NpPdSn (space group P-62m) / PBE / density 11.32 g/cm³ / energy above competing phases 79 meV/atom / cohesive energy 4.36 eV/atom / states at Fermi level 1.05 per eV per atom
infinite-layer SrFeO2 / r²SCAN+U / density 5.25 g/cm³
Ag1 Ga1 S1 Se1 (space group #33) / PBE / density 5.00 g/cm³ / energy above competing phases 2 meV/atom / cohesive energy 3.19 eV/atom
La5 Sb1 Se4 (space group #139) / r²SCAN+rVV10 / density 6.37 g/cm³ / energy above competing phases 21 meV/atom / cohesive energy 5.58 eV/atom / states at Fermi level 0.53 per eV per atom